{"formula": "decomposition of surface-bound CH3CH2OH to surface-bound CH2CH2OH and H on Ir(111) with 11.6 coadsorbed F atoms per nm²", "case": "slab cell with a surface area of 1.03 nm²", "xc": "RPBE//rev-vdW-DF2", "activation energy from the adsorbed reactant [eV]": 0.75, "activation energy of the reverse reaction from the separately adsorbed products [eV]": 0.55, "transition-state destabilisation relative to the clean surface, both energies referenced to the gas (positive = less stable) [eV]": -1.01}
{"formula": "reaction Cu(hfac)(vtms)* → Cu(vtms)* + hfac* on Al-terminated θ-CuAl2(001) precovered with 15.9 Al per nm²", "case": "1.83 nm² cell, hfac: hexafluoroacetylacetonate, vtms: vinyltrimethylsilane, SiC5H12", "xc": "RPBE//rev-vdW-DF2", "remark": "the surface itself rearranges; a bond is so stretched that an adsorbate may be little more than its pieces; an adsorbed state may be short-lived; it may split as it lands; the saddle has no imaginary mode on a rigid slab; the top lies below the separated reactants or products", "activation energy from the adsorbed reactant [eV]": -0.04}
{"formula": "CH3C(O)2CHC(CH3)O(a) → CH3C(CH)O(a) + CH3C(O)O(a) on the rhodium (111) surface", "xc": "optB88-vdW//rev-vdW-DF2", "remark": "the same calculation in rev-vdW-DF2 missed its lab check", "activation energy from the adsorbed reactant [eV]": 0.16}
{"formula": "reaction Mo(PhMe)* → Mo* + PhMe* on Mo(110)", "xc": "optB88-vdW//rev-vdW-DF2", "remark": "the same calculation in rev-vdW-DF2 missed its lab check", "activation energy from the adsorbed reactant [eV]": 0.32}
{"formula": "reaction chain-C6* → CCCC* + C2* on Si-terminated tetragonal WSi2(112)", "case": "chain-C6: a chain of bare carbon atoms", "xc": "optB88-vdW//rev-vdW-DF2", "remark": "the same calculation in rev-vdW-DF2 missed its lab check", "activation energy from the adsorbed reactant [eV]": 2.33}
{"formula": "AlH2Br(a) → AlH2(a) + Br(a) on the Al-terminated (110) face of Al3Ta", "xc": "rev-vdW-DF2", "remark": "this method missed its lab check", "activation energy from the adsorbed reactant [eV]": 0.58, "energy of the activated complex relative to the reactant in the gas phase [eV]": -1.60}
{"formula": "CHNCH* → HCN* + CH* on Al/Co-terminated CoAl(110)", "xc": "optB88-vdW//rev-vdW-DF2", "remark": "the same calculation in rev-vdW-DF2 missed its lab check", "activation energy from the adsorbed reactant [eV]": 0.56}
{"formula": "the reaction SiIOC(CH3)(CHC(CH3)(O))* → acac* + SiI* on Co/Si-terminated CoSi(100)", "case": "acac: acetylacetonate", "xc": "r2SCAN+rVV10//rev-vdW-DF2", "remark": "the same calculation in rev-vdW-DF2 missed its lab check; close to its periodic image, so may depend on the cell's size; the saddle has no imaginary mode on a rigid slab; the barrier may be too low, as DFT didn't follow the whole path; the slab's lower magnetic state isn't used", "activation energy from the adsorbed reactant [eV]": 1.04}